Simulation summary

an O vacancy holding two H in amorphous In-Ga-Zn oxide (In:Ga:Zn = 10:1:1), mean over sites, Fermi level at the conduction band minimum, against ½O2 and ½H2
functional: r2SCAN meta-GGA
remark: a learned potential made the glass; not checked against measurements
formation energy in charge state +2: 1.55 eV
formation energy in charge state 0: 3.87 eV

amorphous In-Ga-Zn oxide (In:Ga:Zn = 1:4:1), O atom (bonded to 4 Ga; 2.56 Å from the defect) at an O vacancy (charge +2; the missing O was bonded to 1 In and 2 Ga; nearest metals Ga at 2.1 Å, Ga at 2.3 Å, Ga at 2.5 Å, In at 2.9 Å and Ga at 2.9 Å)
functional: r2SCAN meta-GGA
remark: not checked against measurements; a learned potential made the glass; without the cell's charged background, about 0.2 eV higher per unit of positive charge; with the core hole its sign may differ
initial-state O 1s core-level binding energy shift relative to the O average in the defect-free film: 0.61 eV
initial-state ΔBE(O 1s) vs. the same atom without the defect: 0.49 eV

Ir(111), with a quarter layer of O in fcc hollows (2×2), O atom (in OH; bonded to H, and to Ir of the surface) of reacted EtCOOH (split into C3H5O (on Ir and O) and OH (on Ir)), coverage 0.98 per nm²
functional: RPBE ΔSCF on r2SCAN+rVV10 geometries
remark: its lab check passed, but had no case like this; other products may be lower
O 1s BE (vs. EF, one-point calibration to experiment): 529.69 eV

reaction HBr* → Br* + H* on Mo/N-terminated β-Mo2N(001)
functional: r2SCAN+rVV10//rev-vdW-DF2
remark: not checked against measurements
ΔrE for separately adsorbed species: -2.33 eV

monoclinic ZrO2 [P21/c], Ir dopant on a Zr site, lowest-energy configuration for each charge state
functional: r2SCAN meta-GGA
remark: the spin is unsure; not checked against measurements
(+1/0) charge transition level above the VBM: 1.23 eV
rate of change with pressure of ET − EV for the (+1/0) level: 0 meV/GPa
pressure derivative of the (+1/0) level depth below the conduction-band minimum: 1 meV/GPa

amorphous multicomponent oxide with In, Ga and Zn cations in a mole ratio of 5:1:6, O atom (bonded to 1 In and 3 Zn at 1.88 to 2.19 Å), pristine, quenched model 4
functional: HSE06 on r2SCAN geometries
remark: such values missed their lab check; a learned potential made the glass
¹⁷O QCC (C_Q): -2.90 MHz

SiO2 (amorphous, surface OH: 4.1 nm⁻²), band of the antisymmetric C-H stretch of CH3 bonded to N (the higher in wavenumber of 2 such; one mode per cell) at the reacting site before the step O-H* + O-SiMe2(NMe2)* → (O)2SiMe2* + HNMe2 (earlier: SiMe2(NMe2)2 binds at O-H and loses NMe2 as HNMe2), 1.5 nm² per periodic cell
functional: DFT (PBEsol)
remark: not checked against measurements; one small patch, and a learned potential made the glass
IR intensity per cell with the field normal to the surface: 0.0 km/mol

gaseous CF2I2, name: difluorodiiodomethane
functional: CCSD(T)//ωB97X-D3(BJ)
vertical ionization energy: 9.68 eV